{"compound": "polar orthorhombic (Pca21) Hf0.5Zr0.5O2 with Sc on 6.25% of the cation sites and compensating vacancies on 1.56% of the O sites", "system": "(001) film at -3% biaxial strain, one quasi-random Hf15Zr15Sc2O63 cell", "method": "DFT (PBEsol)", "remark": "not checked against measurements", "calculated band gap (counting any defect levels) [eV]": 3.45}
{"compound": "Al substituting for one Si atom at a depth of 0.5 Å in Si-terminated tetragonal MoSi2(112)", "method": "r2SCAN+rVV10 on rescaled rev-vdW-DF2 geometries", "remark": "the same calculation in rev-vdW-DF2 missed its lab check on pure metals", "substitution energy (Al taken from solid Al, Si returned to solid Si) [eV]": -0.03, "segregation energy (from the like site 4.4 Å deep, negative if this site is favored) [eV]": -0.15}
{"compound": "normally bonded O atom near the interface of amorphous Al2O3 on bixbyite In2O3(001)", "system": "3.1 Å into the amorphous Al2O3 from interface 2, total charge +1, reaction: O-H → H on another O, sought towards the channel's middle", "method": "r2SCAN meta-GGA", "remark": "one path at one site in one model; may include a change elsewhere in the stack; an end point may not be fully relaxed; not checked against measurements", "forward barrier [eV]": 0.51}
{"compound": "the gas-phase reaction Si(NHiPr)(NMe2)3 → SiH(NMe2)3 + HN=CMe2", "method": "PBE0-D3(BJ)", "remark": "not checked against measurements", "reaction enthalpy at 298 K [kJ/mol]": 154.5, "reaction entropy at 298 K and 1 bar [J/(mol K)]": 191}
{"compound": "3C-SiC (F-43m) containing 3.0×10²¹ cm⁻³ of substitutional Te_C (6.25% of the C sublattice)", "system": "periodic array of neutral dopants, at the undoped r2SCAN lattice, no spin-orbit coupling", "method": "LAK on r2SCAN geometries", "remark": "the same calculation in HSE06 missed its lab check", "calculated change in the band gap on doping (between the host-like band edges) [eV]": -0.724}
{"compound": "threefold-coordinated (sp²) amorphous BN", "system": "reaction B-N + NH3 → B-NH2 + H-N of one molecule with one B-N bond, at the bond with the lowest transition state found", "method": "r2SCAN+rVV10", "remark": "barely checked against measurements; the glass is a bond-switching model; probably about 0.2 eV too low, to judge by coupled cluster on molecules", "activation barrier (from the molecule's lowest state beside the bond) [eV]": 0.23}
{"compound": "3-layer WS2 slab with the stacking sequence AbA BcB CaC", "system": "sites lettered from the bottom, anions in capitals, doped by two symmetric gates, carriers at 300 K, atoms held fixed", "method": "rev-vdW-DF2", "remark": "not checked against measurements; rough if the carriers fill a light pocket", "Fermi level minus the valence band maximum with 3×10¹³ holes per cm² [meV]": -91, "Fermi level minus the valence band maximum with 1×10¹³ holes per cm² [meV]": -20, "Fermi level minus the valence band maximum with 0.3×10¹³ holes per cm² [meV]": 23, "Fermi level minus the conduction band minimum with 0.3×10¹³ electrons per cm² [meV]": -79, "Fermi level minus the conduction band minimum with 1×10¹³ electrons per cm² [meV]": -46, "Fermi level minus the conduction band minimum with 3×10¹³ electrons per cm² [meV]": -12}
{"compound": "gas-phase reaction [BMeCl2]2 → 2 BMeCl2", "method": "r2SCAN-D4//PBE0-D3(BJ)", "remark": "not checked against measurements; the dimer is a loose pair", "dissociation enthalpy at 298 K [kJ/mol]": 10.7}
{"compound": "RuAl", "space_group": "Pm-3m", "system": "Al on Ru's site paired with interstitial Ru, lowest such form found", "method": "PBEsol + dilute-defect thermodynamics with r2SCAN vibrations", "remark": "not checked against measurements; uses lower magnetic states in which it wasn't relaxed", "log10 of the equilibrium concentration per lattice site at 400 °C (stoichiometric crystal)": -38.7, "log10 of the equilibrium concentration per lattice site at 400 °C (0.2 at.% excess Al)": -36.0, "log10 of the equilibrium concentration per lattice site at 400 °C (0.2 at.% excess Ru)": -41.4}
{"compound": "gaseous bis(acetylacetonato)zinc (Zn(acac)2)", "system": "Zn atom (bonded to 4 O), isolated molecule", "method": "r2SCAN ΔSCF on r2SCAN+rVV10 geometries", "remark": "its lab check passed, but lacked some of these elements", "core-level Zn 2p3/2 binding-energy shift (relative to Zn bonded to 2 C in gaseous ZnMe2) [eV]": -1.65, "initial-state part of the Zn 2p3/2 shift (relative to Zn bonded to 2 C in gaseous ZnMe2) [eV]": -1.90, "final-state (screening) part of the Zn 2p3/2 shift (relative to Zn bonded to 2 C in gaseous ZnMe2) [eV]": 0.25}
{"compound": "free-standing (011) slab of polar orthorhombic (Pca21) Hf0.5Zr0.5O2 with 8 cation layers", "system": "polar axis c, Hf and Zr in alternate planes, with 3 H2O taken up on each face and 1 × (H⁺ taken off on the positive face and H⁺ added on the negative face) per 37 Å² cell", "method": "r2SCAN+rVV10", "remark": "not checked against measurements", "mean cation Bader charge in cation layer 1 (counted from the polarization's positive face) [e]": 2.67, "mean cation Bader charge in cation layer 2 (counted from the polarization's positive face) [e]": 2.68, "mean cation Bader charge in cation layer 3 (counted from the polarization's positive face) [e]": 2.67, "mean cation Bader charge in cation layer 4 (counted from the polarization's positive face) [e]": 2.67, "mean cation Bader charge in cation layer 5 (counted from the polarization's positive face) [e]": 2.67, "mean cation Bader charge in cation layer 6 (counted from the polarization's positive face) [e]": 2.67}
{"compound": "tetragonal PbTiO3", "space_group": "P4mm", "system": "interstitial As", "method": "DD-RSH-CAM", "remark": "a lower state may be missing; this method missed its lab check", "transition level above valence band (+3/-1) [eV]": 2.53, "transition level below conduction band (+3/-1) [eV]": 1.35}
{"compound": "Au(100) slab, initially bare, with Br surface coverage of 8.9 atoms per square nanometre", "system": "reaction HBr(g) → Br(surface) + 1/2 H2(g), 1.34 nm² cell", "method": "r2SCAN+rVV10", "remark": "this method missed its lab check; a rebuilt layer, which a real surface needn't reach", "mean reaction energy (from zero up to this coverage) [eV]": -0.59}
{"compound": "adsorbate-free IrO2(110)", "system": "etch step NF3(g) → F (on 1 Ir) + NF2 (on 1 Ir) (NF3 breaking its N-F bond), 1.20 nm² cell", "method": "r2SCAN+rVV10", "zero-point correction to the adsorption energy before reaction [eV]": 0.06}
{"compound": "wurtzite GaN", "space_group": "P63mc", "system": "P on N's site, charge +1, spin 1/2, about C1 symmetry, nucleus: Ga with 4 N at 1.92 to 1.97 Å, 4.98 Å from the atom with the most spin", "method": "r2SCAN on HSE06 geometries", "quadrupole coupling eQVzz/h of ⁶⁹Ga [MHz]": 9.42, "net spin on the atom (in its Voronoi cell) [electrons]": 0.003}
{"compound": "clean Si(111)-2×2 with adatoms", "system": "band of the symmetric Sn-H stretch of SnH3 bonded to Si (one mode per cell) at the reacting site after the step SnH4(g) → SnH3* + H* (at an adatom and the nearest rest atom (bare Si and bare Si)), 1.5 nm² cell", "method": "rev-vdW-DF2", "remark": "not checked against measurements; the product may have lower forms", "infrared intensity (per cell, field normal to the surface) [km/mol]": 42}